Calculated properties

Crystal  Space group  Case  Theory  Remark  Result
CuAsSe₂  Pnma  -  DFT-HSE06  -  calculated bandgap energy 0.92 eV
−2.3% strained Si(111) with a mixed 2:1 H/SH termination  -  -  Ours   (LDA)  counted from the hydrogen-terminated face  induced surface stress Δσs 0.161 N/m
ZnSnSb2  I-42d  -  r2SCAN+rVV10  -  magnetic moment per atom 0.00 Bohr magnetons per atom
CaIn₂O₄ (calcium indate)  Fd-3m  -  G0W0 from r2SCAN, before the exciton  -  calculated G0W0 band gap without excitonic effects 3.99 eV
SiGe alloy (Ge fraction: 35%, dopant: Ga, doping level: 10^19.4/cm³, growth temperature: 400 °C)  -  -  Ours   (r2SCAN)  an upper limit  log10 of the compensating charge concentration in cm⁻³ 12
Si: the Si(001) surface with 3 O and 3 H added, structure 06ed01  -  -  Ours   (PBEsol)  -  E − E_start -0.51 eV
zinc-doped GaAs with a dopant concentration of 10^19 cm⁻³, annealed at 450 °C after growth at 850 °C, an anion share of 0.5 and a hydrogen partial pressure of 10^−1 bar  -  -  Ours   (r2SCAN)  -  log10 hole carrier concentration (cm-3) 19.00; acceptor ionization energy 0.0222 eV; log10 of the solubility limit in cm⁻³ 20.62; thermodynamic supersaturation -0.826 eV
CaCu5-type LaCu₅  -  -  DFT-r2SCAN  -  mean atomic volume 15.5 Å3/atom
Nb₂Ru₂Sb₂H  Cm  spin polarization neglected  DFT-r2SCAN  -  mean atomic volume 17.2 Å3/atom
Na₂NiH₆  Fm-3m  -  DFT-HSE06  -  calculated bandgap energy 4.12 eV
YAuSn  P63mc  -  r2SCAN+rVV10  -  calculated density 9.66 g/cm^3; ΔE vs. competing phases 38 meV atom⁻¹; E_coh 4.80 eV/atom; DOS(EF) 0.12 per eV per atom
ThSi₂N₂  P-3m1  (11-22) slab  DFT-r2SCAN  -  γ_surf 1.40 J m⁻²